DFT results

- M-phase (P21/c) ZrO₂ (1̄11) film with 6 layers of metal ions and vacuum on both sides, 2 substitutional Lu (Zr site, second cation layer) and 1 V_O per 44 Å² supercell, clean slab: LDA on r²SCAN+rVV10 geometries (remark: not checked against measurements; includes a move of the O vacancy to the surface) Lu incorporation energy from bixbyite Lu₂O₃ with monoclinic ZrO₂ formed 0.073 eV per Lu, change in the vacuum level difference across the slab relative to the undoped slab (surface closer to the dopants minus surface farther away) -0.65 eV